Computed values

## Rb2Ba2Te3 (space group I213)
HSE06, on r2SCAN+rVV10's cells results
HSE06 gap's slope with the logarithm of the volume: 0.46 eV
HSE06 gap's slope with pressure: -18.0 meV per GPa